An O atom (bonded to 1 In, 1 Ga and 2 Zn; 3.75 Å from the defect) at interstitial H (charge -1; as H on metal; nearest metals In at 1.8 Å, Zn at 2.5 Å, Ga at 2.9 Å, In at 3.1 Å and Ga at 3.1 Å) in amorphous InGaZnO₄ quenched at 3 K/ps was studied in DFT-r2SCAN (remark: not checked against measurements; a learned potential made the glass; usually not the lowest form at this charge; includes a lasting rearrangement of the glass; without the cell's charged background, about 0.2 eV higher per unit of positive charge; with the core hole its sign may differ), where its O 1s binding energy shift in the initial-state approximation, relative to the O mean in the pristine film equals 0.39 eV and its ΔEB(O 1s, initial state) with respect to the same site in the defect-free cell equals 0.04 eV. An O atom (bonded to 1 Ga and 3 Zn; 3.56 Å from the defect) at interstitial H (charge -1; as a hydroxyl; nearest metals Ga at 2.4 Å, Zn at 2.5 Å, Zn at 2.5 Å, Zn at 2.7 Å and Zn at 2.7 Å) in amorphous Ga-Zn oxide (Ga:Zn = 1:2) was studied in DFT-r2SCAN (remark: not checked against measurements; a learned potential made the glass; metals trap two of the electrons, and in HSE06 such forms are almost never as stable as charge +1; includes a lasting rearrangement of the glass; without the cell's charged background, about 0.2 eV higher per unit of positive charge; with the core hole its sign may differ), where its O 1s binding energy shift in the initial-state approximation, relative to the O mean in the pristine film equals 0.71 eV and its ΔEB(O 1s, initial state) with respect to the same site in the defect-free cell equals 0.41 eV. An O atom (bonded to 2 In, 1 Ga and 1 Zn; 2.78 Å from the defect) at an O vacancy holding one H (charge +1; as H on metal; the missing O was bonded to 1 In, 1 Ga and 1 Zn; nearest metals Zn at 1.9 Å, In at 2.2 Å, In at 3.0 Å, Zn at 3.1 Å and Zn at 3.1 Å) in non-crystalline In–Ga–Zn oxide with [In]:[Ga]:[Zn] = 2:1:3 was studied in DFT-r2SCAN (remark: not checked against measurements; a learned potential made the glass; includes a lasting rearrangement of the glass; without the cell's charged background, about 0.2 eV higher per unit of positive charge; with the core hole its sign may differ), where its O 1s binding energy shift in the initial-state approximation, relative to the O mean in the pristine film equals 0.29 eV and its ΔEB(O 1s, initial state) with respect to the same site in the defect-free cell equals -0.03 eV. An O atom (bonded to 3 In; 3.72 Å from the defect) at an O vacancy (charge +2; the missing O was bonded to 2 In and 2 Ga; nearest metals Ga at 2.3 Å, Ga at 2.3 Å, In at 2.4 Å, In at 2.4 Å and In at 3.6 Å) in amorphous In-Ga oxide (In:Ga = 2:1) was studied in DFT-r2SCAN (remark: not checked against measurements; a learned potential made the glass; without the cell's charged background, about 0.2 eV higher per unit of positive charge; with the core hole its sign may differ), where its O 1s binding energy shift in the initial-state approximation, relative to the O mean in the pristine film equals -0.41 eV and its ΔEB(O 1s, initial state) with respect to the same site in the defect-free cell equals -0.16 eV.